Computed values

| Compound | Case | Theory | Remark | Shift in hafnium 4f binding energy from the average for atoms inside the orthorhombic-phase HfO2 [eV] |
|---|---|---|---|---|
| orthorhombic-phase (100) HfO2 on top of a-SiO2 | Hf atom (bonded to 7 O at 2.03 to 2.24 Å; 6.3 Å into the orthorhombic HfO2 from the interface) in a stack | HSE06 ΔSCF | atoms' shifts narrowly missed their lab check; one small model of the interface; the frozen core made Hf's shifts 21% too large in test molecules | 0.08 |